Calculations on the calcium–fluorine complex (Ca(Hf)–F(O)) in monoclinic HfO₂ (charge 0, spin 1/2, on the O site with 3 Hf at a mean 2.08 Å, about C1 symmetry, nucleus: Hf with 7 O at 2.04 to 2.24 Å, 3.19 Å from the atom with the most spin) with DFT-HSE06 (remark: this charge is never the stable one) yield a net spin on the atom (in its Voronoi cell) of -0.003 electrons and a net d spin on the atom (in its PAW sphere) of -0.003 electrons.